First-principles data

Within r2SCAN, V_Si near the fully strained Si0.5Ge0.5/Si(001) heterointerface (2.0 Å into the Si from interface 1, at a site bonded to 4 Si) (remark: one site in one model; a nearby site is lower; a lower state of another sort isn't counted; the same calculation in HSE06 missed its lab check) is found to have an effective electron correlation energy, U_eff, of the defect in charge state +1 of 0.01 eV, an effective electron correlation energy, U_eff, of the defect in charge state 0 of 0.52 eV and an effective electron correlation energy, U_eff, of the defect in charge state -1 of 0.05 eV.

A Zn atom (neighbours O at 1.94, 1.98, 2.13 and 2.14 Å; nearest metal Zn at 2.65 Å; 5.09 Å from the defect) at an O vacancy holding one H (charge 0; as H on metal; the missing O was bonded to 2 Ga and 1 Zn; nearest metals Ga at 1.9 Å, Ga at 2.0 Å, Zn at 3.4 Å, Ga at 3.7 Å and Ga at 3.7 Å) in amorphous Ga-Zn-O with Ga:Zn = 1:1 was studied in LAK on r²SCAN geometries (remark: a learned potential made the glass; this form is never the stable one in HSE06), where its Ns↑ − Ns↓ in the atom's PAW sphere equals 0.023 electrons, its p component of the local spin magnetization in the PAW sphere equals 0.026 electrons and its d-projected spin population within the atomic PAW sphere equals 0.016 electrons.

Within r2SCAN, the Li–Sc complex (Li_Ga–Sc_Ga) in GaN (charge -2, Cs symmetry, local vibrational mode: the 6th highest of 9, mainly a stretch of N-Li, in a phonon gap) is found to have a fractional contribution of the defect's lithium atom to the kinetic energy of the mode of 0.47, a modal KE fraction (N neighbour, 2.05 Å from defect Li) of 0.36, a modal KE fraction (N neighbour, 2.03 Å from defect Li) of 0.05 and a vibration angle of the defect's Li atom with respect to the c-axis of 44 °.

Within r²SCAN+rVV10, the reaction Al(OCH3)2* + CH3OH(g) → Al(OCH3)3* + H* (on O) at a top Al atom (originally bonded to 3 O) on pristine α-Al2O3(0001) (A = 1.37 nm² per surface cell) (remark: not checked against measurements) is found to have a ΔE of ligand uptake of -3.39 eV.